DFT results

## monoclinic ZnSnSbP [Cc]
r²SCAN+rVV10 and r²SCAN results
remark: signs depend on the cell's orientation
piezoelectric strain coefficient d11: -0.9 pC/N
piezoelectric strain coefficient d12: -0.3 pC/N
piezoelectric strain coefficient d13: 0.1 pC/N
piezoelectric strain coefficient d15: 1.5 pC/N
piezoelectric strain coefficient d24: -1.4 pC/N
piezoelectric strain coefficient d26: 1.4 pC/N

## Ga2SiS [I-42d]
DFT (r2SCAN) results
remark: signs depend on the cell's orientation
piezoelectric strain coefficient d14: 8.1 pC/N
piezoelectric strain coefficient d36: 6.3 pC/N

## rhombohedral Mg₂MnSnO₆ [R3]
r²SCAN+U and HSE06 results
remark: signs depend on the cell's orientation
piezoelectric strain coefficient d11: -1.3 pC/N
piezoelectric strain coefficient d14: -0.3 pC/N
piezoelectric strain coefficient d15: 2.0 pC/N
piezoelectric strain coefficient d22: 0.4 pC/N
piezoelectric strain coefficient d31: -1.3 pC/N
piezoelectric strain coefficient d33: 2.2 pC/N

## MgZnS2 [I-42d]
DFT (r2SCAN) results
remark: signs depend on the cell's orientation
piezoelectric strain coefficient d14: 5.6 pC/N
piezoelectric strain coefficient d36: 6.8 pC/N

## monoclinic SrCaMgSi₂O₇ [P2₁]
DFT (r2SCAN) results
remark: signs depend on the cell's orientation
piezoelectric strain coefficient d14: -2.6 pC/N
piezoelectric strain coefficient d16: -5.0 pC/N
piezoelectric strain coefficient d21: -3.4 pC/N
piezoelectric strain coefficient d22: -2.5 pC/N
piezoelectric strain coefficient d23: 2.1 pC/N
piezoelectric strain coefficient d25: 0.9 pC/N

## orthorhombic Cu₈GeS₆
DFT (r2SCAN) results
remark: signs depend on the cell's orientation
piezoelectric strain coefficient d15: 7.7 pC/N
piezoelectric strain coefficient d24: -6.5 pC/N
piezoelectric strain coefficient d31: 20.2 pC/N
piezoelectric strain coefficient d32: 1.0 pC/N
piezoelectric strain coefficient d33: -33.9 pC/N

## monoclinic Ca₂CrVO₇ [Cm]
r²SCAN+U and HSE06 results
remark: signs depend on the cell's orientation
piezoelectric strain coefficient d11: 3.9 pC/N
piezoelectric strain coefficient d12: -0.9 pC/N
piezoelectric strain coefficient d13: -2.1 pC/N
piezoelectric strain coefficient d15: -3.1 pC/N
piezoelectric strain coefficient d24: 11.0 pC/N
piezoelectric strain coefficient d26: -8.0 pC/N

## CuZnGaSe3 [Cm]
DFT (r2SCAN) results
remark: signs depend on the cell's orientation
piezoelectric strain coefficient d11: 0.4 pC/N
piezoelectric strain coefficient d12: -0.9 pC/N
piezoelectric strain coefficient d13: 0.3 pC/N
piezoelectric strain coefficient d15: 0.1 pC/N
piezoelectric strain coefficient d24: 0.7 pC/N
piezoelectric strain coefficient d26: -1.9 pC/N

## monoclinic Ca₄YO(BO₃)₃ [Cm]
DFT (r2SCAN) results
remark: signs depend on the cell's orientation
piezoelectric strain coefficient d31: 2.4 pC/N
piezoelectric strain coefficient d32: 3.2 pC/N
piezoelectric strain coefficient d33: -3.4 pC/N
piezoelectric strain coefficient d35: -1.8 pC/N

## CdZnSeS [P3m1]
DFT (r2SCAN) results
remark: signs depend on the cell's orientation
piezoelectric strain coefficient d15: 7.4 pC/N
piezoelectric strain coefficient d22: 3.5 pC/N
piezoelectric strain coefficient d31: 2.4 pC/N
piezoelectric strain coefficient d33: -3.9 pC/N

## tetragonal Cu₂InGaTe₄ [I4̄]
r²SCAN+rVV10 and r²SCAN results
remark: signs depend on the cell's orientation
piezoelectric strain coefficient d14: -0.9 pC/N
piezoelectric strain coefficient d15: -0.3 pC/N
piezoelectric strain coefficient d31: -0.1 pC/N
piezoelectric strain coefficient d36: -0.3 pC/N

## orthorhombic Ba₄Lu₆O₁₃ [Iba2]
DFT (r2SCAN) results
remark: signs depend on the cell's orientation
piezoelectric strain coefficient d15: -2.8 pC/N
piezoelectric strain coefficient d24: -2.4 pC/N
piezoelectric strain coefficient d31: 0.1 pC/N
piezoelectric strain coefficient d32: -3.1 pC/N
piezoelectric strain coefficient d33: -0.4 pC/N